First-principles data

| Formula | Space group | Case | Method | Result |
|---|---|---|---|---|
| Ir3Ni | Pmmm | neutral Ni-on-Ir antisite (next to 10 Ir and 2 Ni), 32-atom cell | LDA | density of states within about 0.4 eV of the Fermi energy 1.250 states/eV per atom |
| Mg$_{2}$In$_{3}$MnS$_{8}$ | R$\bar{3}$m, No. 166 | - | LDA | density of states within about 0.4 eV of the Fermi energy 0.203 states/eV per atom; spin polarization around the Fermi energy 43.28 %; max. atomic spin moment m$_{s}$ 3.648 μB |